Crystal	Symmetry	System	Method	Remark	Result
TaNbVW9	Imm2	-	optB88-vdW	doubtful: it includes the strain energy of another functional's geometry	formation energy from the elements -0.08 eV atom⁻¹
BaZn₂Al(112̄0)	R3m	4.3 Å slab	rMS-RPBEl	-	WF 2.99 eV
YAuSi	P-6m2	neutral Si-on-Au antisite, 36-atom cell, from the pure elements	DFT-PBEsol	doubtful: it relaxed to a cell whose proportions differ from the given one's by over 8%	E_form 0.62 eV
L12 Pt₃Ag	-	Rh on the Ag site (RhAg), 1 of 8 replaced	hybrid DFT (HSE06)	-	average DOS within approximately ±0.4 eV of the Fermi level 0.706 states/eV per atom
Ga₇NP₂As₄	P1	neutral Ga vacancy (VGa) (site 3 of 7), relative to the pure elements, supercell of 28 atoms	r²SCAN+D3(BJ)-ATM	-	E_form 3.81 eV
Sr₂HfTe₄	Pbam	neutral O interstitial (Oᵢ), relative to the pure elements, supercell of 28 atoms	vdW-DF2	doubtful: it includes the strain energy of another functional's geometry	E_form -2.54 eV
Sc₂Te₃(010)	C2/m	18.2 Å slab	DFT-PBEsol	-	VBM depth below vacuum 4.72 eV
MgSnP(100)	P4/nmm	13.1 Å slab	hybrid DFT (HSE06)	-	WF 4.23 eV
Sc₃ZnN₂	P6₃/mmc	Cd on the Zn site (CdZn), 1 of 8 replaced	PET-OMat-S (machine-learned potential)	-	energy of substitution -0.09 eV
Pb2CdSnTe4	P4mm	P substituting for Te (next to 1 Cd, 1 Pb and 4 Sn), 1 in 16	DFT (r2SCAN)	-	average DOS within approximately ±0.4 eV of the Fermi level 0.245 states/eV per atom
Al₂BAs₃(100)	I4̄m2	7.5 Å slab	hybrid DFT (HSE06)	-	computed bandgap 0.83 eV
MgGd3O	R-3m	Cu substituting for Mg, 1 in 6	hybrid DFT (HSE06)	-	total spin moment per cell 0.878 μ_B; highest spin moment of any atom 7.135 μ_B